Ti₄ZnBi in Cmmm, no. 65 by r2SCAN meta-GGA (remark: metallic, and in good metals electrons carry most of the heat) → B/G 3.15, speed of sound (longitudinal) 4.55 km s⁻¹, v_t 2.15 km s⁻¹, average sound velocity 2.42 km s⁻¹, T_D 276 K, minimum lattice thermal conductivity 0.72 W/m·K